Calculated properties

Substitutional As on the O site in antiperovskite Ba3SnO in Pm-3m (1 in every 8 substituted) was studied in MACE-MPA-0+D3(BJ) (machine-learned potential), where its ΔE_sub equals 5.47 eV.
A neutral Ga vacancy (site 1 of 3) in Ga3AlAsSb3 in P1 (relative to the pure elements, supercell of 32 atoms) was studied in PBEsol (remark: doubtful), where its formation energy E_f equals 2.28 eV.
Within LDA, BeCd3Zn2Te6 in P1 is found to have a calculated largest energy gap near the Fermi level of 0.863 eV and a calculated energy of the lowest unoccupied state relative to the highest occupied state of 0.863 eV.
U2Ni12P7 in P-6 was studied in N12, where its density of states within about 0.4 eV of the Fermi energy equals 0.998 states/eV per atom, its spin polarization ratio near the Fermi energy equals 28.66 % and its highest spin moment of any atom equals 1.747 μ_B.
Within HISS+SOC, a sheet of AlSiTe in R-3m (1 layer) is found to have a CBM depth below vacuum of 3.21 eV.
CaMg4Au2 in P42/mnm was studied in PBEsol (remark: without LO-TO splitting), where its top zone-centre optical mode equals 314 cm^-1.
Within vdW-DF2, the (100) surface of SrCaTi2O6 in I-42m (film 8.1 angstroms in thickness) is found to have a CBM depth below vacuum of 3.87 eV.
Within r²SCAN+SOC, substitutional Br on the S site (3-fold site) in SrMo6S8 in R-3 (1 in every 16 substituted) is found to have a density of states within about 0.4 eV of the Fermi energy of 0.442 states/eV per atom.